Relaxed structures from a DFT study of Sc in place of Al paired with a vacancy of N at the 180° domain wall on (21-30) in wurtzite AlN

They can include metastable forms and reference structures, such as a clean host or a free molecule. Learned potentials proposed many of the starting structures, and made any amorphous part.

The defect with the wall at one place (Al161N161Sc, charge +1), relaxed in r2SCAN+rVV10:
323
Lattice="14.9181 0 0 0 8.2116 0 -0.0002 2.931 27.5021" pbc="T T T"
N 2.643 0.239 0.376
N 7.614 0.239 0.375
N 12.587 0.239 0.376
Al 4.557 0.251 0.38
Al 9.528 0.25 0.379
Al 14.502 0.25 0.38
N 0.156 1.981 0.714
Al 2.071 1.969 0.716
N 5.127 1.982 0.715
Al 7.042 1.969 0.715
N 10.099 1.982 0.713
Al 12.014 1.969 0.714
N 2.639 5.524 1.398
Al 4.558 5.527 1.403
N 7.61 5.524 1.397
Al 9.53 5.527 1.402
N 12.584 5.525 1.397
Al 14.504 5.527 1.403
N 0.169 7.276 1.71
Al 2.055 7.27 1.699
N 5.141 7.277 1.712
Al 7.027 7.27 1.699
N 10.113 7.276 1.71
Al 11.999 7.27 1.698
N 2.652 2.587 2.39
Al 4.542 2.586 2.381
N 7.623 2.587 2.388
Al 9.513 2.586 2.379
N 12.597 2.587 2.387
Al 14.488 2.585 2.379
N 0.166 4.338 2.727
Al 2.058 4.343 2.718
N 5.138 4.339 2.729
Al 7.029 4.343 2.718
N 10.111 4.338 2.727
Al 12.002 4.343 2.716
N 2.647 7.863 3.402
Al 4.544 7.865 3.402
N 7.619 7.863 3.401
Al 9.515 7.865 3.4
N 12.593 7.863 3.399
Al 14.489 7.864 3.398
N 0.162 1.41 3.737
Al 2.06 1.408 3.736
N 5.133 1.411 3.741
Al 7.03 1.409 3.736
N 10.106 1.411 3.738
Al 12.003 1.408 3.732
N 2.647 4.926 4.421
Al 4.544 4.927 4.418
N 7.619 4.927 4.42
Al 9.515 4.927 4.415
N 12.593 4.926 4.418
Al 14.49 4.926 4.414
Al 2.061 6.687 4.748
Al 7.031 6.687 4.748
Al 12.004 6.686 4.743
N 0.162 6.685 4.751
N 5.132 6.687 4.757
N 10.105 6.686 4.753
N 2.647 1.995 5.435
Al 4.545 1.995 5.429
N 7.618 1.996 5.433
Al 9.514 1.995 5.424
N 12.593 1.995 5.428
Al 14.49 1.993 5.42
N 0.162 3.75 5.77
Al 2.06 3.753 5.766
N 5.131 3.754 5.775
Al 7.029 3.754 5.766
N 10.105 3.753 5.771
Al 12.002 3.752 5.761
Al 4.545 7.273 6.447
N 7.616 7.273 6.45
Al 9.513 7.272 6.441
N 12.592 7.272 6.445
Al 14.491 7.27 6.436
N 2.646 7.273 6.451
N 0.162 0.819 6.778
Al 2.059 0.821 6.777
N 5.13 0.822 6.79
Al 7.026 0.822 6.776
N 10.103 0.821 6.783
Al 11.998 0.82 6.765
N 2.644 4.335 7.469
Al 4.543 4.34 7.461
N 7.615 4.337 7.466
Al 9.511 4.339 7.453
N 12.592 4.335 7.462
Al 14.489 4.336 7.451
N 0.16 6.093 7.796
Al 2.058 6.094 7.79
N 5.128 6.098 7.809
Al 7.025 6.095 7.791
N 10.102 6.097 7.801
Al 11.995 6.092 7.78
N 2.649 1.409 8.484
Al 4.544 1.406 8.481
N 7.619 1.411 8.476
Al 9.507 1.408 8.469
N 12.593 1.41 8.465
Al 14.481 1.406 8.454
N 0.162 3.154 8.817
Al 2.056 3.163 8.818
N 5.131 3.163 8.823
Al 7.022 3.164 8.816
N 10.106 3.162 8.813
Al 11.993 3.16 8.805
N 2.652 6.684 9.498
Al 4.544 6.691 9.503
N 7.622 6.684 9.493
Al 9.504 6.69 9.489
N 12.592 6.682 9.486
Al 14.474 6.681 9.472
N 0.143 8.427 9.784
Al 2.074 8.429 9.792
N 5.121 8.439 9.817
Al 7.043 8.434 9.794
N 10.091 8.437 9.801
Al 12.002 8.431 9.767
N 2.63 3.767 10.502
Al 4.553 3.779 10.492
N 7.609 3.767 10.491
Al 9.519 3.78 10.476
N 12.582 3.761 10.485
Al 14.488 3.767 10.472
N 0.145 5.502 10.809
Al 2.07 5.502 10.818
N 5.124 5.511 10.839
Al 7.041 5.5 10.82
N 10.095 5.511 10.824
Al 12 5.49 10.797
Al 0.22 9.056 11.517
N 2.121 9.031 11.598
Al 5.246 9.05 11.588
N 7.159 9.035 11.58
N 12.121 9.04 11.553
Al 10.181 9.051 11.566
Al 2.735 2.557 11.934
N 4.647 2.56 11.929
Al 7.716 2.558 11.923
N 9.637 2.571 11.917
Al 12.661 2.567 11.925
N 14.582 2.555 11.947
Al 0.215 6.104 12.556
N 2.128 6.137 12.608
Al 5.246 6.116 12.613
N 7.164 6.113 12.6
Al 10.178 6.101 12.6
N 12.123 6.095 12.583
Al 12.621 7.839 12.848
Al 2.78 7.862 12.907
N 4.654 7.863 12.912
Al 7.741 7.86 12.914
N 9.648 7.866 12.919
Al 0.271 3.225 13.597
N 2.153 3.192 13.601
Al 5.246 3.178 13.595
N 7.14 3.175 13.597
Al 10.205 3.175 13.591
N 12.094 3.186 13.593
Al 2.751 4.949 13.939
N 4.643 4.937 13.933
Al 7.729 4.932 13.934
N 9.622 4.928 13.937
Al 12.682 4.939 13.943
N 14.578 4.988 13.937
Sc 0.163 8.442 14.557
N 12.218 8.446 14.588
N 2.219 8.458 14.608
Al 5.24 8.458 14.62
N 7.145 8.452 14.606
Al 10.239 8.453 14.615
Al 2.767 2.016 14.964
N 4.66 2.011 14.953
Al 7.733 1.995 14.956
N 9.646 1.992 14.95
Al 12.68 2.05 14.972
N 14.562 2.138 14.982
N 2.163 5.519 15.636
Al 5.248 5.519 15.637
N 7.146 5.519 15.627
Al 10.205 5.511 15.641
N 12.101 5.506 15.634
Al 0.273 5.497 15.674
Al 12.682 7.25 16.015
Al 2.766 7.278 15.984
N 4.661 7.278 15.97
Al 7.733 7.282 15.967
N 9.648 7.285 15.96
N 14.564 7.214 16.067
N 7.147 2.585 16.643
Al 0.274 2.607 16.69
N 2.168 2.59 16.653
Al 5.248 2.588 16.653
Al 10.202 2.587 16.663
N 12.097 2.586 16.661
Al 2.762 4.349 17
N 4.657 4.348 16.985
Al 7.724 4.347 16.993
N 9.62 4.347 16.989
Al 12.694 4.344 17.009
N 14.592 4.347 17.019
Al 0.273 7.859 17.717
N 2.168 7.866 17.669
Al 5.248 7.865 17.67
N 7.147 7.863 17.658
Al 10.204 7.867 17.679
N 12.099 7.867 17.676
Al 2.76 9.625 18.013
N 4.657 9.625 18
Al 7.725 9.624 18.01
N 9.62 9.625 18.007
Al 12.695 9.624 18.019
N 14.595 9.622 18.011
Al 0.268 4.939 18.71
N 2.166 4.935 18.685
Al 5.242 4.933 18.688
N 7.137 4.931 18.68
Al 10.208 4.933 18.691
N 12.106 4.935 18.688
Al 2.759 6.693 19.032
N 4.655 6.693 19.018
Al 7.724 6.691 19.025
N 9.62 6.691 19.021
Al 12.696 6.692 19.04
N 14.593 6.692 19.053
Al 0.266 10.212 19.715
N 2.164 10.211 19.699
Al 5.24 10.211 19.703
N 7.136 10.21 19.696
Al 10.209 10.211 19.707
N 12.108 10.211 19.703
Al 2.754 3.759 20.044
N 4.65 3.759 20.034
Al 7.724 3.758 20.04
N 9.621 3.758 20.036
Al 12.697 3.759 20.047
N 14.594 3.757 20.045
Al 0.268 7.279 20.74
N 2.166 7.279 20.718
Al 5.239 7.279 20.719
N 7.136 7.278 20.712
Al 10.208 7.278 20.722
N 12.105 7.28 20.721
Al 2.754 9.038 21.06
N 4.65 9.038 21.052
Al 7.724 9.037 21.057
N 9.621 9.037 21.054
Al 12.696 9.038 21.063
N 14.594 9.039 21.061
Al 0.265 4.344 21.742
N 2.163 4.345 21.73
Al 5.238 4.344 21.733
N 7.135 4.344 21.727
Al 10.209 4.344 21.735
N 12.107 4.346 21.732
Al 2.753 6.103 22.075
N 4.65 6.103 22.067
Al 7.723 6.103 22.071
N 9.62 6.103 22.068
Al 12.695 6.104 22.077
N 14.593 6.102 22.078
N 2.163 9.624 22.749
N 7.135 9.623 22.746
Al 0.264 9.625 22.758
Al 5.237 9.623 22.752
Al 10.208 9.623 22.753
N 12.107 9.624 22.751
Al 2.753 3.172 23.085
N 4.649 3.172 23.082
Al 7.724 3.172 23.083
N 9.621 3.172 23.083
Al 12.697 3.172 23.087
N 14.593 3.172 23.088
Al 0.265 6.689 23.77
N 2.163 6.688 23.763
Al 5.238 6.69 23.762
N 7.135 6.687 23.76
Al 10.209 6.69 23.763
N 12.106 6.688 23.765
Al 2.754 8.445 24.1
N 4.649 8.447 24.101
Al 7.725 8.445 24.098
N 9.621 8.447 24.101
Al 12.698 8.445 24.101
N 14.594 8.447 24.105
Al 0.267 3.756 24.786
N 2.158 3.76 24.775
Al 5.239 3.756 24.782
N 7.13 3.76 24.773
Al 10.211 3.756 24.782
N 12.102 3.761 24.776
Al 2.756 5.513 25.121
N 4.645 5.512 25.113
Al 7.727 5.513 25.118
N 9.617 5.511 25.113
Al 12.699 5.513 25.121
N 14.59 5.511 25.117
Al 0.27 9.04 25.803
N 2.156 9.034 25.793
Al 5.242 9.04 25.8
N 7.128 9.034 25.791
Al 10.214 9.04 25.801
N 12.1 9.034 25.793
Al 2.74 10.783 26.098
N 4.659 10.786 26.105
Al 7.711 10.783 26.097
N 9.631 10.785 26.104
Al 12.684 10.783 26.098
N 14.604 10.785 26.106
Al 0.255 6.13 26.787
N 2.171 6.117 26.789
Al 5.227 6.13 26.785
N 7.142 6.117 26.787
Al 10.199 6.13 26.784
N 12.114 6.117 26.788
Al 2.742 7.848 27.122
Al 7.713 7.848 27.12
Al 12.686 7.848 27.121
N 4.656 7.86 27.127
N 9.627 7.86 27.126
N 14.601 7.859 27.128

The defect with the wall at one place (Al161N161Sc, charge +1), relaxed in r2SCAN+rVV10:
323
Lattice="14.9181 0 0 0 8.2116 0 -0.0002 2.931 27.5021" pbc="T T T"
N 2.643 0.239 0.375
N 7.615 0.239 0.375
N 12.588 0.239 0.376
Al 4.557 0.25 0.379
Al 9.529 0.25 0.379
Al 14.503 0.25 0.379
N 0.157 1.981 0.715
Al 2.071 1.969 0.715
N 5.128 1.982 0.714
Al 7.043 1.969 0.715
N 10.1 1.981 0.714
Al 12.015 1.969 0.715
N 2.639 5.524 1.398
Al 4.559 5.527 1.403
N 7.611 5.524 1.398
Al 9.531 5.527 1.402
N 12.585 5.524 1.398
Al 14.505 5.527 1.403
N 0.17 7.276 1.709
Al 2.056 7.27 1.699
N 5.142 7.277 1.71
Al 7.028 7.27 1.699
N 10.115 7.276 1.709
Al 12.001 7.27 1.698
N 2.654 2.587 2.389
Al 4.543 2.585 2.381
N 7.625 2.587 2.389
Al 9.515 2.585 2.38
N 12.599 2.587 2.388
Al 14.489 2.585 2.38
N 0.168 4.337 2.728
Al 2.059 4.342 2.719
N 5.14 4.338 2.729
Al 7.031 4.343 2.719
N 10.112 4.338 2.728
Al 12.004 4.342 2.717
N 2.649 7.863 3.4
Al 4.545 7.865 3.401
N 7.621 7.863 3.4
Al 9.517 7.865 3.399
N 12.595 7.862 3.399
Al 14.491 7.864 3.398
N 0.164 1.41 3.739
Al 2.061 1.408 3.737
N 5.135 1.411 3.741
Al 7.032 1.409 3.737
N 10.108 1.411 3.74
Al 12.005 1.408 3.735
N 2.649 4.926 4.421
Al 4.546 4.927 4.418
N 7.621 4.926 4.42
Al 9.517 4.926 4.415
N 12.595 4.925 4.419
Al 14.492 4.924 4.416
Al 2.063 6.686 4.746
Al 7.033 6.687 4.747
Al 12.006 6.685 4.743
N 0.164 6.684 4.75
N 5.135 6.687 4.755
N 10.108 6.686 4.752
N 2.649 1.995 5.435
Al 4.547 1.996 5.429
N 7.621 1.995 5.435
Al 9.518 1.994 5.426
N 12.596 1.994 5.432
Al 14.494 1.993 5.424
N 0.164 3.75 5.774
Al 2.062 3.753 5.767
N 5.134 3.754 5.776
Al 7.031 3.754 5.767
N 10.108 3.752 5.773
Al 12.005 3.752 5.763
N 2.649 7.272 6.448
Al 4.547 7.273 6.443
N 7.62 7.273 6.447
Al 9.516 7.271 6.438
N 12.596 7.271 6.444
Al 14.494 7.269 6.435
N 0.165 0.815 6.783
Al 2.064 0.819 6.779
N 5.133 0.821 6.788
Al 7.03 0.82 6.78
N 10.108 0.818 6.784
Al 12.005 0.817 6.771
N 2.647 4.338 7.471
Al 4.546 4.34 7.464
N 7.619 4.339 7.468
Al 9.516 4.338 7.458
N 12.596 4.336 7.466
Al 14.495 4.333 7.458
N 0.164 6.095 7.794
Al 2.062 6.099 7.791
N 5.133 6.101 7.804
Al 7.028 6.1 7.791
N 10.107 6.098 7.798
Al 12.001 6.094 7.78
N 2.647 1.403 8.483
Al 4.546 1.408 8.473
N 7.619 1.404 8.481
Al 9.513 1.407 8.464
N 12.598 1.4 8.475
Al 14.494 1.403 8.459
N 0.163 3.155 8.825
Al 2.062 3.162 8.813
N 5.128 3.167 8.826
Al 7.025 3.162 8.81
N 10.107 3.161 8.817
Al 12 3.156 8.799
N 2.652 6.688 9.496
Al 4.548 6.685 9.497
N 7.624 6.69 9.49
Al 9.51 6.683 9.483
N 12.595 6.683 9.486
Al 14.484 6.671 9.472
N 0.166 8.426 9.824
Al 2.067 8.441 9.832
N 5.14 8.443 9.833
Al 7.029 8.442 9.832
N 10.111 8.44 9.828
Al 11.992 8.433 9.799
N 7.625 3.748 10.51
N 12.601 3.741 10.504
Al 14.483 3.737 10.51
N 2.647 3.754 10.523
Al 4.542 3.762 10.521
Al 9.506 3.751 10.504
N 0.142 5.49 10.807
Al 2.071 5.505 10.812
N 5.128 5.508 10.832
Al 7.049 5.5 10.809
N 10.09 5.498 10.813
Al 12.003 5.486 10.787
N 2.646 9.049 11.508
N 7.623 9.044 11.511
N 12.584 9.042 11.498
Al 14.478 9.034 11.461
Al 4.57 9.067 11.498
Al 9.525 9.069 11.487
Al 7.044 2.568 11.843
N 10.104 2.58 11.843
Al 12.008 2.584 11.838
N 0.141 2.544 11.873
Al 2.075 2.565 11.85
N 5.13 2.585 11.852
Al 0.207 6.14 12.545
N 2.125 6.136 12.6
Al 5.255 6.119 12.603
N 7.173 6.106 12.593
Al 10.166 6.087 12.587
N 12.106 6.081 12.576
Al 2.784 7.837 12.934
N 4.682 7.849 12.931
Al 7.733 7.839 12.945
Al 12.467 7.835 12.877
N 9.695 7.856 12.932
Al 0.255 3.242 13.628
N 2.164 3.201 13.62
Al 5.232 3.19 13.63
N 7.156 3.178 13.621
Al 10.188 3.181 13.625
N 12.11 3.191 13.611
Al 2.753 4.946 13.929
N 4.643 4.944 13.929
Al 7.729 4.923 13.934
N 9.616 4.929 13.938
Al 12.687 4.935 13.937
N 14.575 5.002 13.928
Sc 0.148 8.44 14.529
N 2.201 8.462 14.599
Al 5.248 8.458 14.612
N 7.148 8.454 14.611
Al 10.225 8.457 14.629
N 12.19 8.455 14.605
Al 2.763 2.018 14.952
N 4.653 2.005 14.952
Al 7.732 2 14.954
N 9.636 1.991 14.957
Al 12.677 2.055 14.969
N 14.552 2.132 14.978
N 2.162 5.525 15.629
Al 5.244 5.527 15.636
N 7.143 5.522 15.626
Al 10.203 5.514 15.642
N 12.097 5.51 15.63
Al 0.271 5.505 15.667
Al 2.761 7.283 15.979
N 4.658 7.285 15.968
Al 7.729 7.28 15.976
N 9.64 7.284 15.968
Al 12.678 7.25 16.018
N 14.559 7.221 16.057
N 2.165 2.589 16.647
N 7.142 2.584 16.645
Al 0.272 2.606 16.686
Al 5.244 2.588 16.654
Al 10.201 2.588 16.669
N 12.094 2.587 16.662
N 4.654 4.349 16.98
Al 7.718 4.347 16.991
N 9.617 4.348 16.988
Al 12.692 4.346 17.004
N 14.59 4.349 17.011
Al 2.757 4.35 16.992
Al 0.269 7.862 17.708
N 2.164 7.868 17.664
Al 5.242 7.867 17.669
N 7.141 7.864 17.661
Al 10.201 7.867 17.683
N 12.096 7.869 17.678
Al 2.756 9.627 18.01
N 4.653 9.626 18
Al 7.721 9.625 18.012
N 9.617 9.625 18.009
Al 12.693 9.626 18.019
N 14.592 9.624 18.009
Al 0.266 4.94 18.704
N 2.164 4.935 18.68
Al 5.238 4.934 18.685
N 7.134 4.932 18.679
Al 10.206 4.933 18.691
N 12.104 4.936 18.685
Al 2.755 6.694 19.028
N 4.651 6.694 19.017
Al 7.72 6.691 19.027
N 9.617 6.691 19.023
Al 12.695 6.693 19.04
N 14.592 6.693 19.047
Al 0.264 10.213 19.712
N 2.162 10.212 19.696
Al 5.237 10.212 19.703
N 7.133 10.211 19.698
Al 10.207 10.211 19.709
N 12.106 10.212 19.703
Al 2.751 3.76 20.04
N 4.648 3.76 20.032
Al 7.722 3.759 20.04
N 9.619 3.759 20.036
Al 12.695 3.76 20.046
N 14.593 3.759 20.041
Al 0.266 7.28 20.736
N 2.164 7.279 20.715
Al 5.237 7.279 20.718
N 7.133 7.278 20.713
Al 10.206 7.278 20.723
N 12.103 7.28 20.721
Al 2.751 9.039 21.058
N 4.648 9.038 21.051
Al 7.721 9.037 21.058
N 9.619 9.037 21.054
Al 12.695 9.038 21.063
N 14.593 9.039 21.058
Al 0.264 4.345 21.739
N 2.161 4.346 21.728
Al 5.236 4.345 21.732
N 7.133 4.345 21.727
Al 10.208 4.345 21.735
N 12.105 4.346 21.731
Al 2.752 6.104 22.073
N 4.648 6.104 22.066
Al 7.721 6.103 22.071
N 9.619 6.103 22.069
Al 12.695 6.104 22.077
N 14.592 6.103 22.076
N 2.162 9.624 22.747
N 7.134 9.623 22.747
Al 0.263 9.625 22.756
Al 5.235 9.623 22.751
Al 10.207 9.623 22.753
N 12.106 9.624 22.75
Al 2.752 3.172 23.083
N 4.648 3.173 23.081
Al 7.723 3.172 23.082
N 9.62 3.172 23.083
Al 12.696 3.172 23.086
N 14.593 3.173 23.086
Al 0.265 6.69 23.768
N 2.162 6.688 23.762
Al 5.237 6.69 23.762
N 7.134 6.687 23.76
Al 10.208 6.69 23.764
N 12.106 6.688 23.764
Al 2.753 8.445 24.099
N 4.649 8.447 24.1
Al 7.724 8.445 24.098
N 9.62 8.447 24.102
Al 12.697 8.445 24.101
N 14.594 8.447 24.103
Al 0.267 3.756 24.784
N 2.158 3.761 24.774
Al 5.239 3.756 24.781
N 7.13 3.76 24.773
Al 10.211 3.756 24.782
N 12.102 3.761 24.775
Al 2.755 5.513 25.119
N 4.645 5.512 25.112
Al 7.726 5.513 25.119
N 9.617 5.511 25.113
Al 12.699 5.513 25.121
N 14.59 5.511 25.116
Al 0.27 9.04 25.802
N 2.156 9.034 25.792
Al 5.242 9.04 25.8
N 7.128 9.034 25.791
Al 10.214 9.04 25.801
N 12.101 9.034 25.793
Al 2.739 10.783 26.097
N 4.659 10.786 26.104
Al 7.711 10.783 26.097
N 9.631 10.785 26.104
Al 12.684 10.783 26.098
N 14.604 10.785 26.105
Al 0.255 6.129 26.786
N 2.17 6.117 26.788
Al 5.227 6.13 26.784
N 7.142 6.117 26.787
Al 10.199 6.129 26.785
N 12.114 6.117 26.789
Al 2.742 7.848 27.121
Al 7.713 7.848 27.121
Al 12.686 7.848 27.121
N 4.656 7.86 27.127
N 9.627 7.859 27.127
N 14.601 7.859 27.127

The defect with the wall at one place (Al161N161Sc, charge +1), relaxed in r2SCAN+rVV10:
323
Lattice="14.9181 0 0 0 8.2116 0 -0.0002 2.931 27.5021" pbc="T T T"
N 2.643 0.239 0.375
N 7.614 0.24 0.376
N 12.588 0.24 0.378
Al 4.558 0.25 0.378
Al 9.528 0.251 0.38
Al 14.502 0.251 0.38
N 0.157 1.981 0.715
Al 2.071 1.969 0.715
N 5.128 1.982 0.713
Al 7.043 1.97 0.716
N 10.1 1.982 0.717
Al 12.015 1.97 0.718
N 2.64 5.525 1.397
Al 4.561 5.527 1.401
N 7.612 5.525 1.398
Al 9.532 5.527 1.404
N 12.585 5.526 1.4
Al 14.505 5.527 1.403
N 0.171 7.276 1.71
Al 2.057 7.27 1.698
N 5.143 7.276 1.709
Al 7.029 7.271 1.7
N 10.115 7.277 1.712
Al 12.001 7.271 1.7
N 2.655 2.587 2.388
Al 4.546 2.586 2.38
N 7.627 2.588 2.39
Al 9.517 2.586 2.383
N 12.6 2.588 2.391
Al 14.49 2.585 2.38
N 0.17 4.338 2.727
Al 2.061 4.343 2.716
N 5.142 4.339 2.727
Al 7.033 4.344 2.719
N 10.114 4.339 2.73
Al 12.005 4.344 2.719
N 2.652 7.863 3.399
Al 4.548 7.865 3.4
N 7.624 7.864 3.401
Al 9.52 7.866 3.403
N 12.596 7.864 3.402
Al 14.493 7.865 3.399
N 0.166 1.41 3.739
Al 2.064 1.409 3.734
N 5.139 1.411 3.739
Al 7.036 1.41 3.738
N 10.111 1.412 3.744
Al 12.008 1.409 3.738
N 2.653 4.926 4.417
Al 4.55 4.927 4.415
N 7.625 4.928 4.42
Al 9.521 4.928 4.418
N 12.598 4.927 4.42
Al 14.495 4.926 4.415
Al 2.066 6.686 4.744
Al 7.038 6.688 4.748
Al 12.01 6.688 4.748
N 0.167 6.686 4.75
N 5.14 6.687 4.752
N 10.111 6.688 4.757
N 2.655 1.995 5.431
Al 4.553 1.995 5.426
N 7.626 1.996 5.436
Al 9.523 1.996 5.431
N 12.599 1.995 5.436
Al 14.496 1.994 5.423
N 0.168 3.751 5.771
Al 2.066 3.753 5.762
N 5.14 3.754 5.771
Al 7.038 3.755 5.766
N 10.113 3.755 5.776
Al 12.009 3.755 5.766
N 2.656 7.272 6.444
Al 4.554 7.273 6.439
N 7.627 7.274 6.449
Al 9.523 7.275 6.445
N 12.599 7.274 6.448
Al 14.497 7.271 6.434
N 0.169 0.818 6.782
Al 2.068 0.819 6.772
N 5.142 0.82 6.785
Al 7.04 0.822 6.782
N 10.112 0.822 6.794
Al 12.008 0.821 6.779
N 2.655 4.337 7.463
Al 4.554 4.339 7.456
N 7.627 4.34 7.467
Al 9.523 4.341 7.462
N 12.601 4.34 7.466
Al 14.497 4.335 7.454
N 0.172 6.094 7.791
Al 2.07 6.095 7.786
N 5.142 6.098 7.799
Al 7.039 6.1 7.795
N 10.113 6.101 7.807
Al 12.008 6.099 7.791
N 2.657 1.405 8.474
Al 4.557 1.408 8.469
N 7.627 1.409 8.485
Al 9.524 1.41 8.481
N 12.6 1.408 8.483
Al 14.496 1.407 8.458
N 0.169 3.161 8.819
Al 2.068 3.163 8.803
N 5.14 3.167 8.818
Al 7.038 3.169 8.812
N 10.113 3.171 8.825
Al 12.007 3.169 8.809
N 2.66 6.68 9.489
Al 4.559 6.684 9.482
N 7.626 6.684 9.497
Al 9.522 6.687 9.492
N 12.602 6.686 9.491
Al 14.496 6.675 9.464
N 0.178 8.431 9.814
Al 2.075 8.434 9.803
N 5.141 8.443 9.832
Al 7.039 8.443 9.826
N 10.111 8.446 9.848
Al 12.002 8.441 9.816
N 2.656 3.748 10.506
Al 4.552 3.748 10.506
Al 14.493 3.739 10.504
N 7.63 3.758 10.514
Al 9.52 3.755 10.515
N 12.607 3.761 10.511
N 0.183 5.499 10.825
Al 2.074 5.502 10.828
N 5.143 5.505 10.844
Al 7.035 5.511 10.847
Al 12.005 5.515 10.84
N 10.117 5.515 10.861
N 2.66 9.037 11.506
Al 4.566 9.048 11.514
N 7.623 9.031 11.534
Al 9.511 9.042 11.54
N 12.621 9.038 11.523
Al 14.498 9.027 11.469
Al 2.082 2.574 11.835
N 5.125 2.576 11.845
Al 7.048 2.575 11.837
N 10.103 2.572 11.845
Al 12.019 2.583 11.834
N 0.155 2.549 11.86
N 2.641 6.093 12.515
Al 4.583 6.103 12.517
N 7.602 6.123 12.526
Al 9.519 6.137 12.526
N 12.619 6.142 12.505
Al 14.532 6.155 12.462
Al 2.265 7.843 12.847
Al 12.016 7.854 12.835
N 5.089 7.859 12.868
Al 7.026 7.852 12.861
N 10.123 7.867 12.877
Al 0.262 3.244 13.62
N 2.165 3.179 13.611
Al 5.227 3.174 13.628
N 7.143 3.17 13.62
Al 10.196 3.198 13.617
N 12.113 3.209 13.605
N 14.624 4.996 13.944
Al 2.749 4.898 13.972
N 4.658 4.91 13.959
Al 7.705 4.906 13.963
N 9.62 4.924 13.956
Al 12.697 4.938 13.955
Sc 14.915 8.43 14.544
N 2.117 8.439 14.579
N 7.137 8.459 14.634
N 12.241 8.463 14.622
Al 5.221 8.462 14.657
Al 10.231 8.466 14.652
Al 2.726 1.99 14.943
Al 7.737 1.99 14.946
N 4.617 1.992 14.951
N 9.639 1.997 14.951
Al 12.667 2.07 14.97
N 14.545 2.151 14.98
N 2.153 5.513 15.636
Al 5.235 5.524 15.635
N 7.128 5.53 15.631
Al 10.202 5.516 15.632
N 12.093 5.514 15.63
Al 0.267 5.498 15.673
Al 2.721 7.275 15.965
N 4.617 7.277 15.965
Al 7.73 7.284 15.965
N 9.637 7.285 15.967
Al 12.663 7.251 16.032
N 14.544 7.201 16.086
N 2.154 2.579 16.642
N 7.132 2.585 16.635
Al 0.261 2.605 16.689
Al 5.231 2.586 16.65
Al 10.192 2.595 16.669
N 12.084 2.595 16.667
Al 2.751 4.339 16.999
N 4.646 4.345 16.983
Al 7.711 4.347 16.992
Al 12.687 4.349 17.011
N 14.583 4.346 17.02
N 9.608 4.354 16.988
Al 0.258 7.859 17.72
N 2.151 7.863 17.66
Al 5.228 7.862 17.668
N 7.129 7.861 17.655
Al 10.191 7.869 17.688
N 12.083 7.87 17.69
Al 2.745 9.622 18.008
N 4.643 9.623 17.998
Al 7.708 9.625 18.006
N 9.605 9.628 18.006
Al 12.682 9.628 18.021
N 14.581 9.622 18.011
Al 0.257 4.938 18.71
N 2.155 4.931 18.681
Al 5.23 4.93 18.686
N 7.125 4.931 18.679
Al 10.197 4.936 18.691
N 12.095 4.939 18.689
Al 2.746 6.691 19.026
N 4.642 6.691 19.016
Al 7.71 6.691 19.024
N 9.606 6.692 19.025
Al 12.687 6.694 19.047
N 14.584 6.691 19.058
Al 0.255 10.212 19.714
N 2.154 10.209 19.695
Al 5.229 10.21 19.701
N 7.125 10.21 19.694
Al 10.198 10.213 19.708
N 12.097 10.214 19.705
Al 2.744 3.757 20.042
N 4.64 3.757 20.033
Al 7.714 3.758 20.039
N 9.612 3.76 20.036
Al 12.686 3.761 20.049
N 14.585 3.757 20.046
Al 0.26 7.279 20.742
N 2.158 7.278 20.714
Al 5.229 7.278 20.718
N 7.126 7.278 20.712
Al 10.198 7.279 20.725
N 12.095 7.281 20.727
N 4.641 9.037 21.05
Al 2.745 9.037 21.058
Al 7.714 9.037 21.056
N 9.611 9.039 21.054
Al 12.687 9.039 21.065
N 14.586 9.039 21.061
Al 0.257 4.344 21.742
N 2.155 4.344 21.729
Al 5.23 4.343 21.732
N 7.127 4.344 21.727
Al 10.201 4.345 21.736
N 12.099 4.347 21.734
Al 2.746 6.103 22.073
N 4.643 6.102 22.065
Al 7.715 6.103 22.071
N 9.612 6.103 22.07
Al 12.689 6.104 22.081
N 14.587 6.102 22.081
N 2.157 9.623 22.747
Al 5.23 9.623 22.75
N 7.129 9.623 22.746
Al 0.258 9.625 22.758
Al 10.201 9.624 22.754
N 12.101 9.625 22.753
Al 2.747 3.172 23.084
N 4.643 3.171 23.081
Al 7.719 3.172 23.083
N 9.615 3.172 23.084
Al 12.691 3.173 23.088
N 14.588 3.172 23.089
Al 0.261 6.689 23.771
N 2.158 6.687 23.762
Al 5.233 6.689 23.761
N 7.13 6.687 23.76
Al 10.204 6.69 23.765
N 12.101 6.688 23.767
Al 2.749 8.445 24.099
N 4.645 8.447 24.099
Al 7.72 8.445 24.098
N 9.616 8.447 24.102
Al 12.693 8.446 24.103
N 14.59 8.447 24.105
Al 0.263 3.756 24.786
N 2.155 3.76 24.774
Al 5.236 3.755 24.78
N 7.127 3.76 24.773
Al 10.208 3.756 24.783
N 12.099 3.761 24.778
Al 2.753 5.513 25.12
N 4.642 5.511 25.112
Al 7.724 5.513 25.119
N 9.614 5.511 25.115
Al 12.696 5.514 25.123
N 14.587 5.511 25.119
Al 0.267 9.04 25.803
N 2.154 9.034 25.792
Al 5.24 9.04 25.799
N 7.126 9.034 25.791
Al 10.212 9.04 25.802
N 12.098 9.035 25.795
Al 2.738 10.783 26.097
N 4.657 10.785 26.103
Al 7.709 10.784 26.097
N 9.629 10.786 26.105
Al 12.682 10.784 26.1
N 14.602 10.785 26.107
Al 0.254 6.13 26.788
N 2.169 6.117 26.788
Al 5.227 6.129 26.784
N 7.141 6.118 26.788
Al 10.198 6.129 26.787
N 12.113 6.118 26.791
Al 2.741 7.848 27.12
Al 7.713 7.849 27.121
Al 12.685 7.849 27.123
N 4.655 7.859 27.125
N 9.627 7.86 27.128
N 14.6 7.859 27.128
